We ran r2SCAN meta-GGA on β-Ga<sub>2</sub>O<sub>3</sub>:Pb (C2/m, [Pb] = 6.3×10²⁰ cm⁻³, on 1.67% of Ga sites) (uncharged dopants in a regular array, each next to 6 oxygen atoms, r2SCAN lattice as before doping, mirror-only site symmetry, SOC ignored) (remark: not checked against measurements; another form is close in energy, and other methods may prefer it) and found that its computed mean energy of the majority-spin impurity band in the gap (above the valence band edge) is 2.17 eV, its computed bottom of the majority-spin impurity band in the gap (above the valence band edge) is 2.05 eV, its computed top of the majority-spin impurity band in the gap (above the valence band edge) is 2.20 eV, its filling of the majority-spin impurity band in the gap is 100 %, its share on Pb of the majority-spin impurity band in the gap is 37 % and its share on Pb's neighbors of the majority-spin impurity band in the gap is 49 %.
When InGaZnO<sub>4</sub> in the R3m structure with 25% Pb occupancy of the Ga positions (dopant density 3.1×10²¹ cm⁻³) (periodically doped crystal, Ga and Zn segregated by layer, neutral dopants, cell held at the pristine r2SCAN size and shape, no spin-orbit interaction) is calculated with TASK on r²SCAN geometries (remark: not checked against measurements; its carriers are neither clearly free nor bound), the computed mean energy of the majority-spin impurity band in the gap (above the valence band edge) is 1.96 eV, the computed bottom of the majority-spin impurity band in the gap (above the valence band edge) is 1.04 eV, the computed top of the majority-spin impurity band in the gap (above the valence band edge) is 2.24 eV, the filling of the majority-spin impurity band in the gap is 87 %, the share on Pb of the majority-spin impurity band in the gap is 36 % and the share on Pb's neighbors of the majority-spin impurity band in the gap is 51 %.
We ran HSE06 on r²SCAN geometries on InAlP<sub>2</sub>:Ge (P-4m2, 12.5% of In sites, [Ge] = 1.4×10²¹ cm⁻³) (ordered alloy, neutral dopants in a periodic supercell, undoped r2SCAN lattice parameters, without SOC) (remark: not checked against measurements) and found that its computed mean energy of the majority-spin impurity band in the gap (above the valence band edge) is 1.81 eV, its computed bottom of the majority-spin impurity band in the gap (above the valence band edge) is 1.38 eV, its computed top of the majority-spin impurity band in the gap (above the valence band edge) is 1.91 eV, its filling of the majority-spin impurity band in the gap is 100 %, its share on Ge of the majority-spin impurity band in the gap is 29 % and its share on Ge's neighbors of the majority-spin impurity band in the gap is 42 %.
When substitutionally doped 2H-MoTe<sub>2</sub> (P63/mmc, Br on Te, site fraction 6.25%, N_Br = 1.6×10²¹ cm⁻³) (bulk layered host, neutral dopants in periodic supercell geometry, lattice held at undoped r2SCAN+rVV10 values, site sym. m, w/o SOC) is calculated with HSE06 on r²SCAN+rVV10 geometries (remark: not checked against measurements; another form is close in energy, and other methods may prefer it), the computed mean energy of the majority-spin impurity band in the gap (above the valence band edge) is 0.33 eV, the computed bottom of the majority-spin impurity band in the gap (above the valence band edge) is 0.10 eV, the computed top of the majority-spin impurity band in the gap (above the valence band edge) is 0.47 eV, the filling of the majority-spin impurity band in the gap is 100 %, the share on Br of the majority-spin impurity band in the gap is 4 % and the share on Br's neighbors of the majority-spin impurity band in the gap is 65 %.
When 2H-MoTe<sub>2</sub> (P63/mmc) with a substitutional F_Te density of 2.6×10²⁰ cm⁻³ (1% of the Te sublattice) (bulk layered host, neutral dopants in periodic supercell geometry, lattice held at undoped r2SCAN+rVV10 values, site sym. m, w/o SOC) is calculated with r²SCAN on r²SCAN+rVV10 geometries (remark: not checked against measurements; another form is close in energy, and other methods may prefer it), the computed mean energy of the majority-spin impurity band in the gap (above the valence band edge) is 0.24 eV, the computed bottom of the majority-spin impurity band in the gap (above the valence band edge) is 0.24 eV, the computed top of the majority-spin impurity band in the gap (above the valence band edge) is 0.24 eV, the filling of the majority-spin impurity band in the gap is 100 %, the share on F of the majority-spin impurity band in the gap is 4 % and the share on F's neighbors of the majority-spin impurity band in the gap is 52 %.
We ran HSE06 on r²SCAN geometries on MgZnO2 (Pmc21) with W on 6.25% of the Mg sites (1.3×10²¹ cm⁻³) (ordered alloy, periodic array of neutral dopants, at the undoped r2SCAN lattice, site symmetry m, no spin-orbit coupling) (remark: not checked against measurements; another form is close in energy, and other methods may prefer it) and found that its computed mean energy of the majority-spin impurity band in the gap (above the valence band edge) is 2.80 eV, its computed bottom of the majority-spin impurity band in the gap (above the valence band edge) is 2.58 eV, its computed top of the majority-spin impurity band in the gap (above the valence band edge) is 2.94 eV, its filling of the majority-spin impurity band in the gap is 100 %, its share on W of the majority-spin impurity band in the gap is 61 % and its share on W's neighbors of the majority-spin impurity band in the gap is 18 %.
We ran r2SCAN meta-GGA on InGaZnO<sub>4</sub> in the R3m structure with 11.1% Mn occupancy of the Ga positions (dopant density 1.4×10²¹ cm⁻³) (periodically doped crystal, Ga and Zn segregated by layer, neutral dopants, cell held at the pristine r2SCAN size and shape, no spin-orbit interaction) (remark: not checked against measurements; the valence band edge is ill-defined) and found that its computed mean energy of the majority-spin impurity band in the gap (above the valence band edge) is 0.17 eV, its computed bottom of the majority-spin impurity band in the gap (above the valence band edge) is 0.10 eV, its computed top of the majority-spin impurity band in the gap (above the valence band edge) is 0.22 eV, its filling of the majority-spin impurity band in the gap is 100 %, its share on Mn of the majority-spin impurity band in the gap is 51 % and its share on Mn's neighbors of the majority-spin impurity band in the gap is 24 %.
We ran TASK on r²SCAN geometries on cubic BN (F-43m) with C on 1.56% of the B sites (1.3×10²¹ cm⁻³) (periodic array of neutral dopants, at the undoped r2SCAN lattice, site symmetry 3m, no spin-orbit coupling) (remark: not checked against measurements) and found that its computed mean energy of the majority-spin impurity band in the gap (above the valence band edge) is 3.56 eV, its computed bottom of the majority-spin impurity band in the gap (above the valence band edge) is 3.36 eV, its computed top of the majority-spin impurity band in the gap (above the valence band edge) is 3.64 eV, its filling of the majority-spin impurity band in the gap is 100 %, its share on C of the majority-spin impurity band in the gap is 45 % and its share on C's neighbors of the majority-spin impurity band in the gap is 32 %.
When P-4m2 GaAlAs<sub>2</sub> with 3.4×10²⁰ C atoms/cm³ occupying 3.12% of the Ga positions (ordered alloy, neutral dopants in a periodic supercell, undoped r2SCAN lattice parameters, without SOC) is calculated with TASK on r²SCAN geometries (remark: not checked against measurements), the computed mean energy of the majority-spin impurity band in the gap (above the valence band edge) is 1.28 eV, the computed bottom of the majority-spin impurity band in the gap (above the valence band edge) is 0.90 eV, the computed top of the majority-spin impurity band in the gap (above the valence band edge) is 1.39 eV, the filling of the majority-spin impurity band in the gap is 74 %, the share on C of the majority-spin impurity band in the gap is 22 % and the share on C's neighbors of the majority-spin impurity band in the gap is 38 %.
When AlP (F-43m) with O on 3.12% of the P sites (7.6×10²⁰ cm⁻³) (periodic array of neutral dopants, at the undoped r2SCAN lattice, site symmetry 3m, no spin-orbit coupling) is calculated with TASK on r²SCAN geometries (remark: not checked against measurements), the computed mean energy of the majority-spin impurity band in the gap (above the valence band edge) is 1.58 eV, the computed bottom of the majority-spin impurity band in the gap (above the valence band edge) is 1.43 eV, the computed top of the majority-spin impurity band in the gap (above the valence band edge) is 1.63 eV, the filling of the majority-spin impurity band in the gap is 100 %, the share on O of the majority-spin impurity band in the gap is 13 % and the share on O's neighbors of the majority-spin impurity band in the gap is 36 %.
We ran LAK on r²SCAN geometries on Si-substituted AlSb (F-43m, 3.12% Si occupancy on the Al site, 5.4×10²⁰ cm⁻³) (periodic doping, neutral charge state, lattice vectors held at pristine r2SCAN+rVV10 values, SOC off) (remark: not checked against measurements; its carriers are neither clearly free nor bound) and found that its computed mean energy of the majority-spin impurity band in the gap (above the valence band edge) is 1.55 eV, its computed bottom of the majority-spin impurity band in the gap (above the valence band edge) is 1.19 eV, its computed top of the majority-spin impurity band in the gap (above the valence band edge) is 1.68 eV, its filling of the majority-spin impurity band in the gap is 68 %, its share on Si of the majority-spin impurity band in the gap is 18 % and its share on Si's neighbors of the majority-spin impurity band in the gap is 43 %.
When α-Ga2O3 (R-3c) with Ti on 3.12% of the Ga sites (1.3×10²¹ cm⁻³) (periodic array of neutral dopants, at the undoped r2SCAN lattice, site symmetry 1, no spin-orbit coupling) is calculated with LAK on r²SCAN geometries (remark: not checked against measurements; another form is close in energy, and other methods may prefer it), the computed mean energy of the majority-spin impurity band in the gap (above the valence band edge) is 3.87 eV, the computed bottom of the majority-spin impurity band in the gap (above the valence band edge) is 3.86 eV, the computed top of the majority-spin impurity band in the gap (above the valence band edge) is 3.87 eV, the filling of the majority-spin impurity band in the gap is 96 %, the share on Ti of the majority-spin impurity band in the gap is 88 % and the share on Ti's neighbors of the majority-spin impurity band in the gap is 6 %.
We ran TASK on r²SCAN geometries on cubic SiC (3C, F-43m) with 3.12% of the silicon atoms replaced by vanadium (1.5×10²¹ cm⁻³) (non-SOC calculation, ordered array of charge-neutral dopants, undoped r2SCAN cell parameters, dopant point group -42m) (remark: not checked against measurements; another form is close in energy, and other methods may prefer it) and found that its computed mean energy of the majority-spin impurity band in the gap (above the valence band edge) is 1.42 eV, its computed bottom of the majority-spin impurity band in the gap (above the valence band edge) is 1.33 eV, its computed top of the majority-spin impurity band in the gap (above the valence band edge) is 1.49 eV, its filling of the majority-spin impurity band in the gap is 100 %, its share on V of the majority-spin impurity band in the gap is 82 % and its share on V's neighbors of the majority-spin impurity band in the gap is 4 %.